Relaxed structures from a DFT study of the gas-phase reaction Hf(MeCp)2(CH3)2 + Si(OH)(NH2)3 → Hf(OSi(NH2)3)(MeCp)(CH3)2 + MeCpH; second reactant: a molecular model of a silanol on nitride, surface modeled: silicon nitride, MeCpH: 1-methylcyclopentadiene

They can include metastable forms and fragments. Learned potentials proposed many of the starting structures.

A free molecule (8 C, 19 H, 1 Hf, 3 N, 1 O and 1 Si atoms, singlet), relaxed in ωB97X-D3(BJ):
33
pbc="F F F"
Hf -0.417 0.462 0.201
C -0.812 0.526 2.443
H -1.821 0.291 2.815
H -0.118 -0.166 2.96
H -0.559 1.541 2.811
C 0.191 2.453 -0.724
H 0.232 3.204 0.091
H -0.431 2.882 -1.525
H 1.221 2.39 -1.127
C -1.306 -2.376 -1.753
H -0.95 -3.042 -0.955
H -2.078 -2.909 -2.332
H -0.454 -2.169 -2.415
C -1.868 -1.105 -1.185
C -2.487 -0.95 0.08
H -2.608 -1.735 0.828
C -2.937 0.396 0.202
H -3.455 0.822 1.06
C -2.562 1.083 -0.968
H -2.737 2.138 -1.178
C -1.878 0.165 -1.814
H -1.446 0.392 -2.789
N 1.782 0.89 1.152
H 2.207 1.771 0.896
H 1.779 0.815 2.161
Si 2.327 -0.568 0.285
N 2.949 -1.809 1.262
H 3.885 -1.824 1.627
H 2.375 -2.571 1.579
N 3.57 -0.048 -0.768
H 4.065 -0.745 -1.306
H 3.455 0.798 -1.306
O 0.888 -1.004 -0.308
